Computed values

1. bare Mo(110) slab, reaction MoO2Cl2 → MoO2Cl* + Cl* at a full inhibitor layer of N,N-dimethylaniline (bound by PhNMe2 → C8H10N* + ½ H2; 2.0 per nm²), supercell area of 1.54 nm²: optB88-vdW//r²SCAN+rVV10 (remark: not checked against measurements) energy of the adsorbed products relative to the separated reactants -1.74 eV